First-principles data

At the HSE06 on r2SCAN geometries level, rutile GeO2 (P42/mnm) doped with F on 2.08% of the O sites (1.5×10²¹ cm⁻³) (periodic array of neutral dopants, at the undoped r2SCAN lattice, no spin-orbit coupling) (remark: not checked against measurements) shows a Fermi level relative to the conduction band minimum of the undoped host at the same electron concentration with a jellium background of 1.353 eV.
At the PBE0-D3(BJ)//ωB97X-D3(BJ) level, the reactant complex of the gas-phase ligand exchange Ir(EtCp)(CO)2 + Al(CH3)3 → Ir(CH3)(CO)2 + Al(EtCp)(CH3)2 (singlet) (remark: not checked against measurements) shows a relative enthalpy at 298 K (vs. separated reactants) of -67.0 kJ mol⁻¹.
At the optB86b-vdW on r2SCAN geometries level, a rhodium interstitial defect (Rh_i) in TiSi2 (titanium silicide) [Cmcm, No. 63] (remark: not checked against measurements) shows a heat of solution of Rh from bulk rhodium of 0.50 eV.
According to ωB97M-V//ωB97X-D3(BJ), gaseous Hf(OMe)4(NCMe) (name: (acetonitrile)tetramethoxohafnium) (remark: not checked against measurements; the ion may have a lower form) has an adiabatic electron affinity of 0.26 eV.
According to ωB97M-V/SMD//B3LYP-D4 with no outer waters, the aqueous conversion of [Pd(SO4)(OH)(H2O)2]⁻ (square planar, singlet, ligand bound by 1 sulfuryl O) to [Pd(SO4)(OH)(H2O)]⁻ (square planar, singlet, ligand bound by 2 sulfuryl O) (balanced by liquid water; ligand, in any protonation state: sulfate) (remark: not checked against measurements) has a standard Gibbs energy change (ΔG°, 25 °C) of 2.2 kJ mol⁻¹.
According to DD-r2SCAN, the zinc-vacancy pair (Zn_Ga–V_N) in wurtzite GaN (in its lowest form at each charge) (remark: not checked against measurements) has a defect relaxation volume in charge state +2 at EF = E_VBM of 10.5 Å3, an Ω_rel for q = +2 with EF at the conduction-band minimum of 22.6 Å3, a slope of defect formation energy vs. (001) biaxial tensile strain, charge state +2, Fermi level at VBM of -272 meV/%, a dE_f/dε for uniaxial stress ∥ [100] (ε > 0 in tension, q = +2, EF = E_VBM, min. over orientations) of -103 meV/% and a max ∂E_form/∂ε for [100] uniaxial stress, tension positive, maximum taken over orientations, charge state q = +2, εF = VBM of -85 meV/%.
At the ωB97X-D3(BJ) level, gaseous Y(NH2)(OEt)2⁺ (doublet, cation of: amidodiethoxoyttrium) shows a Hirshfeld charge on Y of 1.09 e, a Hirshfeld charge on the NH2 ligand of 0.30 e, a Hirshfeld q(OEt) per ligand of -0.20 e, an Y Hirshfeld spin population of 0.04, a Hirshfeld ρ_spin(NH2) of 0.95 and a Hirshfeld spin population on each ethoxo ligand of 0.
At the DD-RSH-CAM level, sulfur at the oxygen position (S_O) in zircon-type ZrSiO4 (remark: this charge state isn't settled) shows a nearest-neighbour S–O distance, charge state +4 of 1.59 Å, a magnitude of the S displacement from its lattice site for defect charge +4 of 1.05 Å, a nearest-neighbour S–O distance, charge state +2 of 1.65 Å, a magnitude of the S displacement from its lattice site for defect charge +2 of 0.74 Å, a nearest-neighbour S–Si distance, charge state 0 of 2.01 Å and a magnitude of the S displacement from its lattice site for defect charge 0 of 0.20 Å.
According to DD-PBE0 on HSE06 geometries, Y on Hf's site next to Y on Zr's site in HfZrO4 [Pc] (polar orthorhombic phase, Hf and Zr in alternate (001) planes, charge -1, spin 1/2, about C1 symmetry, nucleus: Hf with 7 O at 2.05 to 2.21 Å, 2.16 Å from the atom with the most spin) (remark: this charge is never the stable one; the isotropic part lacks core polarization) has an A_iso(¹⁷⁷Hf) of -19.9 MHz and a ¹⁷⁷Hf dipolar HFC A_dip (A∥ = A_iso + 2A_dip) of 0.63 MHz.
According to DFT (r2SCAN), a Zn atom (bonded to 4 O; 3.07 Å from the defect) at interstitial H (charge +1; as a hydroxyl; nearest metals Zn at 2.3 Å, Zn at 2.4 Å, Zn at 2.5 Å, Zn at 2.6 Å and Zn at 3.1 Å) in a-In-Zn-O (cation ratio In:Zn = 1:5) (remark: such values missed their lab check; a learned potential made the glass) has a C_Q (e²qQ/h) of ⁶⁷Zn of 10.0 MHz and a quadrupolar asymmetry parameter ηQ of 0.57.
At the LAK on r2SCAN geometries level, a Ga atom (bonded to 4 O; 3.49 Å from the defect) at an O vacancy holding one H (charge -1; as H on metal; the missing O was bonded to 1 In, 1 Ga and 1 Zn; nearest metals Ga at 1.8 Å, Zn at 2.1 Å, In at 2.6 Å, Zn at 3.0 Å and Ga at 3.2 Å) in a-InGaZnO (In:Ga:Zn = 1:2:1) (remark: such values missed their lab check; a learned potential made the glass; it may ionize in a larger cell; metals trap two of the electrons, and in HSE06 such forms are almost never as stable as charge +1) shows a ⁷¹Ga quadrupolar coupling constant C_Q of 22.2 MHz.
At the HSE06-D3(BJ) level, the band of the Si-O stretch of O bonded to Hf and Si (mixed with the Hf-O stretch of O bonded to Hf and Si; one mode per cell) at the reacting site after the step O-HfCl3* + H2Se → O-HfCl2(SeH)* + HCl (earlier: HfCl4 binds at O-H and loses Cl as HCl) on low-cristobalite SiO2(101) (single-silanol coverage: 4.9 nm⁻²) (1.6 nm² cell) (remark: such values missed their lab check in r2SCAN+rVV10; the product may have lower forms) shows a band position (harmonic approximation) of 1035 cm⁻¹.
According to ωB97M-V/C-PCM//B3LYP-D4, OH⁻(aq) cleavage of the Si-C linkage of SiF3-CH=CH2, a cluster representing a low-k film as made or after plasma (3 further explicit waters, etchant at 1 mol/L, associative path) (remark: this method missed its lab check) has a free energy of the pre-reaction complex with respect to the isolated reactants at 25 °C of 42.7 kJ mol⁻¹, a ΔG of the first intermediate (adduct) vs. separated reactants at 25 °C of -62.1 kJ mol⁻¹, a Gibbs free energy of TS2 (Si–O bond formation) relative to the separated reactants at 25 °C of -25.7 kJ mol⁻¹, a G(INT2, adduct) − G(separated reactants) at 25 °C of -28.5 kJ mol⁻¹, a relative free energy of the third TS with respect to the separated reactants, Si-C scission and H transfer at 25 °C of 62.1 kJ mol⁻¹ and a ΔG of the product complex vs. separated reactants (25 °C) of -156.5 kJ mol⁻¹.
At the DFT (r2SCAN) level, polar orthorhombic (Pca21) Hf0.5Zr0.5O2 (clamped to the polar phase's (011) plane at +1% biaxial strain, in its own lowest orientation, one quasi-random Hf16Zr16O64 cell) (remark: not checked against measurements) shows a minimum pseudocubic lattice parameter of 5.053 Å, an intermediate pseudocubic lattice parameter of 5.087 Å and a longest pseudocubic lattice parameter of 5.319 Å.
At the r2SCAN+rVV10//rev-vdW-DF2 level, MoO2Cl2 adsorbed on Si-terminated Mo3Si(110) precovered with 5.9 I per nm² (1.35 nm² cell) (remark: the same calculation in rev-vdW-DF2 missed its lab check on clean surfaces) shows an energy of adsorption (negative = exothermic) of -0.79 eV.
According to PW6B95-D3(BJ)//ωB97X-D3(BJ), the gas-phase protolysis NbF5 + HBr → NbBrF4 + HF (remark: the same calculation in ωB97M-V missed its lab check on activation energies) has a Δ‡H at 298 K (singlet PES, referenced to separated reactants) of 30.1 kJ mol⁻¹.
At the r2SCAN-D4/SMD//B3LYP-D4 level, the aqueous cleavage of the Al-P bond of Al(OH)2(H2O)-PH2 (a cluster model of AlP) by HBr (3 further explicit waters, etchant at 1 mol/L, its parts already together, a path on which the metal first binds the new group) (remark: this method missed its lab check; includes the metal's uptake of water; the metal may hold too few waters) shows a free energy of the pre-reaction complex with respect to the isolated reactants at 25 °C of -26.8 kJ mol⁻¹, a ΔG(TS1) vs. separated reactants (H transfer, 25 °C) of 1.8 kJ mol⁻¹, a first-intermediate Gibbs energy relative to separated reactants, bond unbroken and no new group apart from water on the metal at 25 °C of -77.7 kJ mol⁻¹, a Gibbs free energy of TS2 (Al–Br bond formation) relative to the separated reactants at 25 °C of -37.2 kJ mol⁻¹, a ΔG(separated reactants → Int2) at 25 °C, with the bond still intact and a new ligand other than water on the metal of -55.1 kJ mol⁻¹ and a ΔG of the product complex vs. separated reactants (25 °C) of -86.2 kJ mol⁻¹.
At the DFT (r2SCAN) level, an O atom (bonded to 1 In, 1 Ga and 2 Zn; 3.95 Å from the defect) at interstitial H (charge +1; as a hydroxyl; nearest metals Zn at 2.4 Å, Zn at 2.4 Å, Zn at 2.6 Å, Ga at 2.8 Å and Zn at 2.8 Å) in a-InGaZnO (In:Ga:Zn = 1:3:6) (remark: not checked against measurements; a learned potential made the glass; includes a lasting rearrangement of the glass; without the cell's charged background, about 0.2 eV higher per unit of positive charge; with the core hole its sign may differ) shows an initial-state oxygen 1s core-electron binding energy minus its mean value in the film without defects of 0.39 eV and an initial-state oxygen 1s core-electron binding energy minus that of the same atom without the defect of 0.24 eV.
According to PBEsol on HSE06 geometries, the magnesium-nitrogen pair (Mg_Al–N_O) in sapphire (Al2O3) (charge +1, spin 1/2, about C1 symmetry, nucleus: O with 4 Al at 1.84 to 2.01 Å, 2.59 Å from the atom with the most spin) has a ¹⁷O isotropic hyperfine coupling constant of -9.77 MHz, an anisotropic ¹⁷O hyperfine coupling constant b (A∥ = a + 2b) of -9.35 MHz, an electric quadrupole interaction constant eQV_zz/h of O-17 of 1.84 MHz and a Voronoi spin population of the atom of 0.055 electrons.
According to DFT (r2SCAN), intact Si–O bond near the amorphous Al2O3/amorphous SiO2 interface (0.4 Å into the amorphous Al2O3 from interface 1, total charge 0, reaction: among the atoms of Si-O + a free H atom, a step that breaks Al-O, Al-O and Al-O and forms Al-O and O-H) (remark: one path at one site in one model; a more direct path may be much lower; only H's modes are counted, with one too many at the saddle; not checked against measurements) has a change in forward barrier height due to zero-point energy, for hydrogen of 0.081 eV, a ΔZPE of the forward barrier for D of 0.057 eV, a zero-point contribution to the barrier of the back reaction with hydrogen of -0.168 eV, a ΔZPE‡_rev (D) of -0.119 eV, a ZPE correction to the reaction energy (H) of 0.249 eV and a zero-point energy contribution to ΔE of reaction, with deuterium of 0.176 eV.
According to DD-PBE0 on HSE06 geometries, the lanthanum-yttrium pair (La_Hf–Y_Hf) in ferroelectric orthorhombic HfO2 (charge -1, spin 1/2, about C1 symmetry, nucleus: La with 8 O at 2.29 to 3.08 Å, part of the defect, 2.29 Å from the atom with the most spin) (remark: this charge is never the stable one; the electron may be partly the host's own; the isotropic part lacks core polarization) has an isotropic hyperfine constant a_iso of ¹³⁹La of 142 MHz and an anisotropic ¹³⁹La hyperfine coupling constant b (A∥ = a + 2b) of 55.6 MHz.
At the DFT (r2SCAN) level, an As dangling bond (backed by one Al, one Ga and one In) with added Br near the interface of Al2O3 on As-terminated In0.5Ga0.5As(001) (0.8 Å into the In0.5Ga0.5As from interface 2, the lower As-terminated (001) face of In0.5Ga0.5As against Al2O3) (remark: one site in one model; the site was built around H, so may be tight; a lower structure may be missing; the passivant doesn't stay bonded at the defect; includes a wider rearrangement of the stack; the defect moves or rebonds away from this site; not checked against measurements) shows a BE w.r.t. free Br atom (positive = bound, EF at In0.5Ga0.5As CB edge) of 2.44 eV.
According to HISS, interstitial H in non-crystalline In-Ta oxide of metal ratio In:Ta = 5:1 (remark: a learned potential made the glass; not checked against measurements; leaves out levels buried in the valence band; some of its traps are shallow in r2SCAN, and may ionise in a larger cell) has a standard deviation of the occupied single-particle (Kohn-Sham) defect level across sites, hydroxyl beside two trapped electrons, q = -1 of 0.29 eV.
At the LAK on r2SCAN geometries level, an O atom (bonded to 1 In and 2 Ga; 3.04 Å from the defect) at interstitial H (charge -1; as H on metal; nearest metals In at 1.9 Å, In at 1.9 Å, Ga at 2.3 Å, In at 3.2 Å and Ga at 3.3 Å) in a-In-Ga-O (cation ratio In:Ga = 2:1) (remark: such values missed their lab check; a learned potential made the glass; usually not the lowest form at this charge) shows an oxygen-17 quadrupolar coupling C_Q of 3.14 MHz.